DFT results

Crystal; Theory; Remark; Result
single Ru adatom on the Cu_0.75Pb_0.25 top layer of Cu(111); RPBE; "not checked against measurements; the adatom is metastable, as it's lower once it enters or rearranges the surface; functionals disagree on its spin; the added element's arrangement is assumed"; "lowest-barrier direction's hop activation energy 0.781 eV; surface exchange barrier 1.002 eV"
one W atom coadsorbed with 0.25 monolayer of Cl on Ru(0001); DFT (PBEsol); "not checked against measurements; the adatom is metastable, as it's lower once it enters or rearranges the surface; it has partly or wholly broken a bond of the surface; the added element's arrangement is assumed"; lowest-barrier direction's hop activation energy 1.034 eV